| Crystal | Symmetry | Functional | Speed of sound (longitudinal, polycrystalline) [km/s] | Shear sound speed (polycrystalline) [km/s] | Debye temperature derived from elastic moduli [K] |
|---|---|---|---|---|---|
| Ir2VTiO8 | #71 | DFT (PBEsol) | 6.988 | 3.462 | 531.6 |